Computed values

## clean copper (100) surface, ordered monolayer of the phosphonic acid C12H27O3P (R-PO(OH)2 → RPO3* + H2, R = dodecyl), 3.94 molecules per nm², 1 per cell
r²SCAN+rVV10 on rev-vdW-DF2 geometries results
remark: this kind of calculation missed its lab check; such changes were mostly too negative
change in work function on coating: -0.01 eV